DFT results

Crystal	Space group	Case	Theory	Remark	Result
V2SnWS8	Pmm2, #25	-	r2SCAN+D3(BJ)	-	lowest optical phonon at the zone centre (negative if imaginary) 29.82 cm⁻¹
Cs2Se	Fdd2, #43	-	RS-DDH	-	calculated band gap 3.6 eV
PtZn2Si	P63/mmc, #194	-	PBEsol	-	formation energy -0.4 eV/atom
PbSc2RuO6	R3, #146	biaxial ε∥ = -1%, (0001) plane	r2SCAN	-	lattice constant a 5.424 Å; lattice constant c 14.80 Å; density 6.530 g/cm³; mean distance to the nearest neighbour 2.056 Å; shortest distance from Pb to its first shell of neighbours 2.362 Å; longest distance from Pb to its first shell of neighbours 2.362 Å
CaMgGe2Al	I-4m2, #119	-	r2SCAN	-	formation energy -0.4 eV/atom
WTi2Si6	C222, #21	-	SCAN	-	density of states within about 0.2 eV of the Fermi level 0.263 states/eV per atom
TaNiCu2	P4mm, #99	-	HSE06	-	lowest optical phonon at the zone centre (negative if imaginary) 121.8 cm⁻¹
Nb3Pd2	I4/mmm, #139	biaxial ε∥ = +3%, (001) plane	PET-OMat-S (machine-learned potential)	-	volume 17 Å³/atom
white tin (Sn)	-	uniaxial strain ε = -3.6% along [100]	PBEsol	-	density of states within about 0.2 eV of the Fermi level 0.468 states/eV per atom; mean Fermi velocity 12.97 10⁵ m/s; Drude plasma energy (mean over directions) 9.408 eV; resistivity times mean free path, ρλ (mean over directions) 7.984 10⁻¹⁶ Ω m²; uniaxial stress, positive in tension -0.458 GPa
ZrRhPtIn	I-4m2	-	PBEsol	without LO-TO splitting	highest zone-center phonon frequency 219 cm-1
Ti4InAlC2	P-6m2, #187	-	LDA	-	density of states within about 0.2 eV of the Fermi level 0.326 states/eV per atom
SrAgO2	P4/mmm, #123	-	LDA	-	bulk modulus 120 GPa
Pd8TeS	P-4, #81	biaxial ε∥ = -2.4%, (001) plane	LDA	-	density of states within about 0.2 eV of the Fermi level 0.475 states/eV per atom
Cr7Ge	Pm-3	-	HSE06	without LO-TO splitting	highest zone-center phonon frequency 337 cm-1
Ni2InAuSn2	P-4m2, #115	-	BEEF-vdW	-	density of states within about 0.2 eV of the Fermi level 0.533 states/eV per atom
Li2AuIn	F-43m, #216	-	PBEsol	-	density of states within about 0.2 eV of the Fermi level 0.303 states/eV per atom; mean Fermi velocity 10.62 10⁵ m/s; Drude plasma energy (mean over directions) 7.466 eV; resistivity times mean free path, ρλ (mean over directions) 9.716 10⁻¹⁶ Ω m²
GaSnSb	P-3m1, #164	-	PBEsol	-	density of states within about 0.2 eV of the Fermi level 0.051 states/eV per atom; shear modulus (Hill average) 23.87 GPa; Young's modulus (Hill average) 61.01 GPa; elastic constant C11 78.42 GPa; elastic constant C12 29.21 GPa; elastic constant C13 26.96 GPa
Ag2ZnSnS4	I-42m	+1.5% biaxial strain in the (001) plane	PBEsol	doubtful: the gap is so narrow that the bands may be crossed or inverted	calculated smallest direct gap 0.081 eV
Cd4ZnS2Te3	R3m, #160	-	PET-MAD-S 1.6 (machine-learned potential)	-	volume 30 Å³/atom
W3MoSe8	P-6m2, #187	biaxial ε∥ = -1.2%, (0001) plane	r2SCAN	-	calculated smallest direct gap 1.452 eV
Rb3Br2Cl	Cmcm, #63	-	HSE06	-	calculated smallest direct gap 5.539 eV
Co4Al3Ge	P4/mmm, #123	biaxial ε∥ = -3%, (001) plane	HISS	doubtful	volume 11 Å³/atom
In2GaAlSbAs3	P1, #1	-	LDA	doubtful: it includes the strain energy of another functional's geometry	formation energy -0.2 eV/atom
Hg2MnZnS2Se2	P1, #1	-	PBEsol	-	volume 24 Å³/atom